DFT results

We ran rSCAN on tetragonal YScIn₂N₄ (space group P4/mmm) and found that its atomic volume is 12.9 Å3/atom. When tetragonal W₃Mo₅ (space group P4mm) (on the lattice of Ta3Mo5) is calculated with r2SCAN, the ab-plane electron-phonon resistivity at 300 K is 7.389 uOhm cm, the c-axis ρ_e-ph at 300 K is 9.284 uOhm cm, the e-ph coupling constant is 0.374 and the electron MFP at 300 K is 11.89 nm. We ran HSE06 on tetragonal Ta₂Nb₂GeSi (space group P4mm) and found that its heat of formation is -0.47 eV/atom. We ran PBEsol on monoclinic Mg₄ZnCdAs₄ (space group Cm) and found that its transverse sound velocity v_t of the polycrystalline aggregate is 2.087 km/s and its Debye characteristic temperature from elastic data is 255.0 K. We ran SevenNet-0 (machine-learned potential) on trigonal Sn₃NbGa₂N₂ (space group P3m1) (remark: without LO-TO splitting) and found that its highest Γ-point phonon frequency is 448 cm^-1. We ran optB86b-vdW on orthorhombic HfNb₂WP₄ (space group Pmm2) and found that its atomic volume is 15.9 Å3/atom. When BiIn (space group P4/mmm) is calculated with PBEsol, the theoretical electronic band gap is 0.00 eV. When hexagonal Zn₃Cu (space group P6₃/mmc) is calculated with r2SCAN, the ρ_calc is 8.189 g/cm³, the average nearest-neighbor distance ⟨d_NN⟩ is 2.595 angstrom, the lattice constant a is 5.384 angstrom, the lattice parameter c is 4.195 angstrom and the average distance from the Zn site to its 12 nearest neighbors is 2.654 angstrom.